Computed values

An F atom (in F4W; bonded to W, and to Al of the surface; one of 2 alike) of reacted WF6 (split into F4W (on Al and N) and 2 × F (on Al)) on bare AlN(10-10) (coverage 1.08 per nm²) was studied in r²SCAN on r²SCAN+rVV10 geometries (remark: other products may be lower), where its ground-state q_Bader(F) equals -0.83 e, its F Bader charge (core-hole state, incl. hole charge) equals -0.05 e and its increase in the adsorbate's Bader electron population with the core hole (an overestimate of the charge transfer) equals 0.24. Within ωB97M-V//ωB97X-D3(BJ), the gas-phase dissociative electron attachment e⁻ + CrO2H(OiPr) → CrO2H⁻ + OiPr (remark: not checked against measurements; the double hybrid and the other functionals disagree) is found to have a reaction threshold energy from thermochemistry at 0 K of 0.32 eV. Ta(NMe2)5 adsorbed on β-Si3N4(0001) with 6.0 OH and 6.0 NH per nm² (coverage 0.67 per nm², reacted: TaC10H31N5 (with H from the surface, unbound)) was studied in RPBE-D3//r²SCAN+rVV10 (remark: not checked against measurements; the surface is metastable, as it has a lower form; other products may be lower), where its reaction energy for chemisorption from the gas, with reaction at the surface (negative = exothermic) equals -1.36 eV. Al-site In (In(Al)) in cubic aluminum arsenide (neutral point defects, number density 1·10²⁰ cm⁻³) was studied in r²SCAN + T-matrix and Boltzmann transport (remark: this method missed its lab check), where its lattice thermal conductivity κL at 300 K in the mass-only approximation for defect scattering equals 42.6 W m-1 K-1 and its κ_lat at 300 K with the defect modeled as a pure force-constant perturbation equals 74.7 W m-1 K-1. Within rev-vdW-DF2, an interstitial H atom in the subsurface layers of the Al/Rh-terminated RhAl(110) slab (1.3 H/nm², most stable site at a depth of 2.15–4.3 Å) is found to have a maximal displacement magnitude among host atoms of 0.12 Å and a host deformation energy of 0.28 eV. Within r²SCAN+rVV10//rev-vdW-DF2, the reaction Ru(cyclo[CH2CHCHCHCHCH])(cymene)* → Ru(cymene)* + cyclo[CH2CHCHCHCHCH]* on Ru(0001) (cymene: p-cymene) (remark: this method puts whole depositions too far uphill) is found to have a ΔEr (each adsorbed species calculated separately) of -0.60 eV. Substitutional Se on the Si site at the (4,4) quadruple Shockley stacking fault on the (0001) plane in hexagonal silicon carbide (P63mc) (4H polytype, Zhdanov notation read towards the Si face, charge state 0) was studied in r²SCAN (VASP), where its Q_Bader(Se), site nearest the fault plane equals 0.4 e, its closest selenium–carbon contact at the position nearest the plane of the fault equals 1.954 Å, its Se off-site displacement (site nearest the fault plane) equals 0.53 Å, its Bader charge of Se far from the fault equals 0.7 e, its smallest selenium–carbon separation well away from the fault equals 1.990 Å and its off-site shift Δr(Se) at a site remote from the fault equals 0.06 Å. rearranged OH-terminated amorphous InGaZnO4 with 6.9 OH/nm² replaced by Cl (surface area of 1.16 nm² per cell) was studied in r²SCAN+rVV10 (remark: a rebuilt layer, which a real surface needn't reach; from a provisional projection; one patch of a glass that a learned potential made), where its mean Cl-In ICOHP (added Cl bonded to 1 Ga and 1 In) equals -3.28 eV, its mean Cl-In bond order ICOBI (added Cl bonded to 1 Ga and 1 In) equals 0.44, its mean Cl-Ga ICOHP (added Cl bonded to 1 Ga and 1 In) equals -4.97 eV and its mean Cl-Ga bond order ICOBI (added Cl bonded to 1 Ga and 1 In) equals 0.61. Within r²SCAN on r²SCAN+rVV10 geometries, one He atom in ordinary-density a-SiO2 constructed with a bond-switching algorithm (bottleneck of one cell, ring = 7 Si + 7 O, d(bottleneck center–nearest atom) = 2.42 Å in the unperturbed host, guest–host d_min = 2.46 Å for He···O) (remark: the same calculation in r2SCAN+rVV10 missed its lab check on average over such films; the glass is a bond-switching model) is found to have an activation energy for permeation, from the gas phase to the top of the easiest path through the glass of 0.14 eV and a diffusion barrier (highest point on the lowest-barrier path through the glass, relative to the lowest-energy site) of 0.14 eV. Within r2SCAN meta-GGA, N on O's site in a stack of monoclinic HfO2(010) between Mo(110) electrodes with 5.6 more O per nm² (1.7 Å from the electrode's outer plane at interface 1, at a site bonded to 2 Hf + 1 Mo, 9.4×10¹³ per cm²) (remark: one site in one model; not checked against measurements) is found to have a formation energy with EF at the electrode Fermi level, relative to N2 and O2 molecules of 3.06 eV. CHOH adsorbed on the Ni/Si termination of NiSi(111) was studied in optB88-vdW//rev-vdW-DF2 (remark: the same calculation in rev-vdW-DF2 missed its lab check), where its formation energy E_f with respect to gaseous CH4, H2O and H2 equals 1.20 eV. Within r²SCAN + transition-state theory, V_O in amorphous In-Zn-O (In:Zn = 1:2 at. ratio) (sample-averaged value) (remark: a learned potential made the glass; not checked against measurements) is found to have an activation energy of the defect's diffusivity at charge +2, 100 to 400 °C of 1.16 eV.